Calculated properties

Task: estimate the PBE0-D3(BJ) result for gaseous Os(CO)3.
Answer: magnitude of the dipole moment 2.67 D, energy of the highest-lying occupied molecular orbital -6.71 eV, calculated HOMO-LUMO separation 3.27 eV, E<sub>ZPVE</sub> 66.4 kJ/mol, S⦵(298 K) 367 J/(mol K) and harmonic vibrational frequency of the most intense IR band 2064 1/cm

Q: What does RPBE on r2SCAN+rVV10 geometries give for one In atom on free-standing monolayer h-BN with a single B vacancy (remark: the same calculation in r2SCAN+rVV10 missed its lab check)?
A: The depth of the deepest binding site below the free-atom energy (positive if bound) is 5.18 eV, the saddle-point energy for passing through, measured from the free-atom limit is -3.72 eV, the energy at the most stable site relative to an adatom on the pristine sheet is -5.29 eV and the transition-state energy of through-layer migration, adatom on the pristine layer as reference is -3.83 eV.

Task: estimate the B2GP-PLYP-D3(BJ)//ωB97X-D3(BJ) result for the unimolecular decomposition of C<sub>2</sub>F<sub>5</sub>CH=CH<sub>2</sub> to CH<sub>2</sub>CHCF<sub>2</sub>CF<sub>2</sub> + F in the gas phase (parent molecule: 3,3,4,4,4-pentafluoro-1-butene) (remark: not checked against measurements).
Answer: 0 K bond dissociation energy 5.26 eV

Q: What does DFT (r2SCAN) give for a-InGaZnO (In:Ga:Zn = 1:1:4) with one O atom replaced by Cl (at an O site originally bonded to Ga at 1.82 Å, Zn at 1.90 Å, Zn at 1.94 Å) (remark: a learned potential made the glass; not checked against measurements; one site in one model)?
A: The reaction energy for filling the oxygen vacancy with ½Cl<sub>2</sub> (charge state 0 → +1, Fermi level at the CBM, negative if favorable) is -2.46 eV and the reaction energy for filling the oxygen vacancy with ½Cl<sub>2</sub> (charge state +2 → +1, Fermi level at the CBM, negative if favorable) is -2.61 eV.

Task: estimate the transition-state theory with Eckart tunneling on PW6B95-D3(BJ)//ωB97X-D3(BJ) result for the addition reaction MoOCl<sub>3</sub> + HCl → Mo(OH)Cl<sub>4</sub> in the gas phase (remark: not checked against measurements; may be far slower at low pressure).
Answer: log10 of the bimolecular rate constant in cm³/(molecule·s) at 100 °C (high-pressure limit) -20.7, log10 of the bimolecular rate constant in cm³/(molecule·s) at 200 °C (high-pressure limit) -19.3, log10 of the bimolecular rate constant in cm³/(molecule·s) at 300 °C (high-pressure limit) -18.3 and log10 of the bimolecular rate constant in cm³/(molecule·s) at 400 °C (high-pressure limit) -17.6

Q: What does HSE06-D3(BJ)//r2SCAN+rVV10 give for the reaction C5HF6O2* + H2O → Hhfac + OH* at a full inhibitor layer of hexafluoroacetylacetone (enol) (bound by Hhfac + NH2* → C5HO2F6* + NH3; 1.7 per nm²) on amorphous Si<sub>3</sub>N<sub>4</sub>, surface groups: 4.3 NH<sub>2</sub>/nm² + 4.3 NH/nm² (1.16 nm² cell) (remark: r2SCAN+rVV10 missed its lab check on layers' densities and losses; its edge-sharing tetrahedra may be unusually reactive; one patch of a glass that a learned potential made; the slab has a lower form)?
A: The reaction barrier from the adsorbed state is 1.18 eV, the ΔE<sub>TS</sub> (vs. separated reactants) is 0.89 eV, the final-state energy with products adsorbed, relative to reactants at infinite separation is -0.61 eV, the reaction energy from the separated reactants to the separated products is 0.17 eV and the desorption energy E<sub>des</sub> of the gas-phase product is 0.78 eV.

Q: What does B2GP-PLYP-D3(BJ)//ωB97X-D3(BJ) give for the gas-phase dissociative electron attachment e⁻ + Ru(CO)4(CNMe) → Ru(CO)4⁻ + CNMe (CNMe: methyl isocyanide) (remark: not checked against measurements)?
A: The thermodynamic threshold (T = 0 K) is -0.20 eV.

Q: What does transition-state theory on HSE06-D3(BJ)//r2SCAN+rVV10 give for the reaction Ru(EtCp)* + H2 → RuH* + EtCpH on AlN(0001), with NH2 on three in four of the top Al atoms and NH3 on the rest, carrying the product of N-H* + Ru(EtCp)2 → N-Ru(EtCp)* + EtCpH (1.00 nm² cell, gas at 10 Pa) (remark: not checked against measurements; a structure isn't fully relaxed; the polar slab has an unscreened field; the precursor's own reaction is doubtful; the reference surface relaxed to a lower form)?
A: The Arrhenius-form activation energy for release of the gaseous product from the surface at 250 °C is 2.10 eV and the common logarithm of k<sub>des</sub> in s⁻¹ for the volatile product at 250 °C is -1.3.